Sc3In2N5 [R-3m] by GGA-PBEsol => computed largest energy gap near the Fermi level 0.604 eV, computed energy gap between occupied and unoccupied states 0.604 eV
C54 TiSi2 [Fddd], (001) surface, 10.7 Å film by GGA-PBEsol => work function Φ 3.6 eV [lab value: TiSi2 (Fddd): work function 3.95 eV]
PtSrAs [P63/mmc, no. 194], (11-20) face, film thickness 4.3 Å by PET-OMAD-S (machine-learned potential) => surface energy σ 0.8 J m-2
Sc2YN3, thin film exposing the (110) face, film thickness ~9 Å, {100}-oriented with respect to the parent cubic axes by GGA-PBEsol => work function Φ 3.3 eV
AuCuSn2 [P-6m2], (11-20) surface, 6.5 Å film by GGA-PBE => work function Φ 4.2 eV
cadmium silicon arsenide (CdSiAs2) [R3m, no. 160] by PBE+D3(BJ) => density of electronic states g(E) within roughly 0.2 eV on either side of the Fermi level 0.301 states/eV per atom
NiCu6Ti [Pmm2, no. 25] by EAM (force field) => mean atomic volume 13 Å^3/atom
Si2N2O [Cmc21], (110) surface, 18.8 Å film by HSE06@PBE => electron affinity (EA) 2.4 eV
hexagonal rubidium antimonide [P63/mmc, no. 194], (0001) face, film thickness 11.1 Å by PW91 => ionization potential 1.2 eV [lab value: Rb3Sb (P63/mmc): ionisation energy 2.2 eV (film, effective photoemission threshold of photocathode)]
Th3Na [Pm-3m, no. 221], neutral Th_{i}, Na-rich case, periodic cell with 32 atoms by r²SCAN (remark: doubtful) => ΔEf 0.4 eV
GaCu3 [P63/mmc, no. 194], (0001) face, film thickness 4.3 Å by GGA-PBE => surface energy σ 1.0 J m-2
TiZrSr2O6 [I4/m, no. 87], (100) face, film thickness 8.5 Å by PET-OMat-S (machine-learned potential) => surface energy σ 1.0 J m-2
HfZrSi2S2 [Imma] by PET-OMat-S+D3(BJ) (machine-learned potential) => formation energy -1.4 eV per atom
TeSe [C2] by GGA-PBE => formation energy 0.0 eV per atom
delafossite LaCuO2 [R-3m], neutral La-on-Cu antisite, 32-atom cell by HSE (remark: doubtful) => total magnetization of the cell 0.500 Bohr magnetons, highest spin magnetic moment among all atomic sites 0.035 Bohr magnetons
Sb3InGa2Se6Te3, 2D sheet by r2SCAN+rVV10 (remark: doubtful) => electron affinity (EA) 4.2 eV
NiPdSi2 [Pmc21, no. 26], (110) face, film thickness 8.8 Å by GGA-PBEsol => surface energy σ 1.6 J m-2
CrAgTe2 [R3m, no. 160] by GGA-PBE => lattice parameter a 4.110 angstrom, lattice parameter c 21.73 angstrom
NiAs-type SnPt by WC => density of electronic states g(E) within roughly 0.2 eV on either side of the Fermi level 0.364 states/eV per atom, Fermi velocity averaged over the Fermi surface 9.780 10⁵ m/s
InAl3PAs3 [Pmm2, no. 25] by DFT-LDA (remark: doubtful: it includes the strain energy of another functional's geometry) => mixing energy relative to In4PAs3 and Al4PAs3 in the Pmm2 structure 6.440 meV/atom
ZnMgTe2 [R3m, no. 160], (11-20) face, film thickness 8.8 Å by GGA-PBE => electron affinity (EA) 3.3 eV
GaCuSSe [P3m1, no. 156], (11-20) face, film thickness 7.9 Å by GGA-PBE => surface energy σ 0.1 J m-2
Ni5Pt [Cmmm, no. 65] by GGA-PBE => density of electronic states g(E) within roughly 0.2 eV on either side of the Fermi level 1.640 states/eV per atom, near-EF spin polarization -75.41 %, highest spin magnetic moment among all atomic sites 0.686 Bohr magnetons
MgZn3O4 [R3m], neutral Zn vacancy (site 3 of 3), 32-atom cell, from the pure elements by GGA-PBE => ΔEf 5.4 eV
Heusler FeCo2Ge [Fm-3m], neutral Fe-on-Co antisite, 32-atom cell by GGA-PBEsol (remark: doubtful) => density of electronic states g(E) within roughly 0.4 eV on either side of the Fermi level 0.720 states/eV per atom, near-EF spin polarization -41.14 %, total magnetization of the cell 43.51 Bohr magnetons
In3Al2NAs4 [R3m] by PBE+D4 (remark: doubtful: it includes the strain energy of another functional's geometry) => formation energy -0.1 eV per atom
β-YDS [C2/m, no. 12], In_{Y}, substituted fraction x = 1/8 by MACE-MPA-0 (machine-learned potential) => substitutional energy 5.5 eV
gold dioxide (AuO2), thin film exposing the (001) face, ≈7 Å thick, Au → Ag substitution at the outermost Au sites by PBE+D3(BJ) => work function Φ 6.5 eV
Ga2SeS [Pmn21, no. 31] by DFT-LDA (remark: doubtful: it includes the strain energy of another functional's geometry) => formation energy -0.6 eV per atom
iridium ditelluride (IrTe2), thin film exposing the (100) face, ≈10 Å thick, Te → S substitution at the outermost Te sites by GGA-PBE => average nearest-neighbor distance ⟨dNN⟩ 2.521 angstrom, thickness excluding van der Waals radii 7.934 angstrom, nearest-neighbor distance between a substituted site and the rest of the film 2.368 angstrom
GaRhLi2 [F-43m, no. 216], (110) face, film thickness 6.3 Å by GGA-PBEsol => work function Φ 3.8 eV
Zn3InAl6 [P1] by DFT-LDA (remark: doubtful) => density of electronic states g(E) within roughly 0.4 eV on either side of the Fermi level 0.381 states/eV per atom